DFT results

Within HSE12, tetragonal Sr-Ca-Al compound Sr₂CaAl₃ (space group P4/mmm) (in the Sr₂CaMg₃ lattice) is found to have a calculated energy gap of 0.00 eV.

Within r2SCAN+SOC, Cu2In (space group I4/mmm) is found to have a calculated energy gap of 0.00 eV.

zinc-blende aluminum arsenide (+1.2% [001]/[110] shear strain) was studied in DSH, where its calculated energy gap equals 2.18 eV. When unstrained AlAs (F-43m) is measured, the band gap is 2.16 eV (298 K).

tetragonal NaGaSnS₄ (sodium gallium tin sulfide) (space group I4̄) was studied in DFT-HSE06, where its calculated energy gap equals 3.48 eV.

cubic potassium fluoride (KF) (space group Fm3̄m) ((111) biaxial strain, ε = -0.8%) was studied in SCAN, where its calculated energy gap equals 6.93 eV. As measured, unstrained KF (NaCl structure, Fm-3m) has a band gap of 11.0 eV (approximate value).

orthorhombic CsAuCdSe₂ (cesium gold cadmium selenide) (space group Cmme) ((001) biaxial strain, ε = +0.75%) was studied in DFT-HSE06, where its calculated energy gap equals 2.71 eV.

rhombohedral ordered Mg₀.₂Hg₀.₈Se₀.₄Te₀.₆ (space group R3m) (in the CdHg₄Se₂Te₃ lattice) was studied in DFT-HSE06, where its calculated energy gap equals 0.00 eV.

tetragonal Cu₂CoBr₄ (copper cobalt bromide) (space group I4̄2m) was studied in PBEsol+U, where its calculated energy gap equals 1.45 eV.

Within r2SCAN+SOC, Y2HfTi3Ir4 (space group C222) is found to have a calculated energy gap of 0.00 eV.

Within DFT-r2SCAN, Mg2Zn3S4Te (space group R3m) (+0.75% biaxial strain in the (0001) plane) is found to have a calculated energy gap of 0.76 eV.

Within PBEsol+DMFT, triclinic iron tetranitride (FeN₄) (space group P1̄) ((001) biaxial strain, ε = -1%) is found to have a calculated energy gap of 0.00 eV.

Within HISS, orthorhombic Co-Pd-Ni compound CoPdNi₄ (space group Cmmm) (+2.25% (001) biaxial strain, out-of-plane dimension fixed) (remark: doubtful: it relaxed to a cell whose proportions differ from the given one's by over 8%) is found to have a calculated energy gap of 0.00 eV.